[PBEsol + transition-state theory with r²SCAN vibrations] the Al vacancy on Al/Rh-terminated CsCl-type RhAl(211), ideal cut (remark: the same calculation in r2SCAN missed its lab check on pure metals' adatoms; this ideal face wouldn't be stable in equilibrium): log10 of the defect's own diffusion coefficient in cm²/s at 300 °C (along [01-1]) = -16.2, log10 of the surface mass-transport diffusivity δD in cm³/s at 100 °C (along [01-1], stoichiometric crystal) = -48.6, log10 of the surface mass-transport diffusivity δD in cm³/s at 300 °C (along [01-1], stoichiometric crystal) = -34.8, log10 of the surface mass-transport diffusivity δD in cm³/s at 400 °C (along [01-1], stoichiometric crystal) = -31.0
[PBEsol + transition-state theory with r²SCAN vibrations] isolated Al adatom on an (110)-oriented fcc Al surface, unreconstructed surface (remark: the same calculation in r2SCAN missed its lab check; this ideal face wouldn't be stable in equilibrium): log10 of the defect's own diffusion coefficient in cm²/s at 300 °C (along [-110]) = -6.0
[PBEsol + transition-state theory with r²SCAN vibrations] TiSi2 [Fddd], Si vacancy, with a the shortest axis and c the longest (remark: the same calculation in r2SCAN missed its lab check on diffusion in compounds): log10 of the defect's own diffusion coefficient in cm²/s at 300 °C (along b) = -6.3
[PBEsol + transition-state theory with r²SCAN vibrations] cubic rhodium silicide [No. 198], Si vacancy defect (remark: the same calculation in r2SCAN missed its lab check on diffusion in compounds): log10 of the defect's own diffusion coefficient in cm²/s at 300 °C = -9.0
[r²SCAN + transition-state theory with r²SCAN vibrations] hexagonal pentatitanium trisilicide [No. 193], Si self-interstitial (remark: this method missed its lab check on diffusion in compounds; uses lower magnetic states in which it wasn't relaxed): log10 of the defect's own diffusion coefficient in cm²/s at 300 °C (along c) = -22.4
[RPBE + transition-state theory with r²SCAN vibrations] Al vacancy on Au-terminated fluorite AuAl2(100), most stable termination, unreconstructed (remark: the same calculation in r2SCAN missed its lab check on pure metals' adatoms; its lowest form is 2 × Al vacancy plus Al adatom; a lower form of the defect may exist; this ideal face wouldn't be stable in equilibrium): log10 of the defect's own diffusion coefficient in cm²/s at 300 °C = -8.0, log10 of the surface mass-transport diffusivity δD in cm³/s at 100 °C (stoichiometric crystal) = -21.0, log10 of the surface mass-transport diffusivity δD in cm³/s at 300 °C (stoichiometric crystal) = -16.9, log10 of the surface mass-transport diffusivity δD in cm³/s at 400 °C (stoichiometric crystal) = -15.8
[PBEsol + transition-state theory with r²SCAN vibrations] zirconium vacancy at the silicon-terminated (010) face of ZrSi in the CrB structure, most stable termination, unreconstructed (remark: the same calculation in r2SCAN missed its lab check on pure metals' adatoms): log10 of the defect's own diffusion coefficient in cm²/s at 300 °C (along [001]) = -25.3, log10 of the surface mass-transport diffusivity δD in cm³/s at 100 °C (along [001], stoichiometric crystal) = -71.5, log10 of the surface mass-transport diffusivity δD in cm³/s at 300 °C (along [001], stoichiometric crystal) = -49.2, log10 of the surface mass-transport diffusivity δD in cm³/s at 400 °C (along [001], stoichiometric crystal) = -43.1
[PBEsol + transition-state theory with r²SCAN vibrations] Al3Ni [Pnma], interstitial Ni (remark: the same calculation in r2SCAN missed its lab check on diffusion in compounds): log10 of the defect's own diffusion coefficient in cm²/s at 300 °C (along a) = -13.2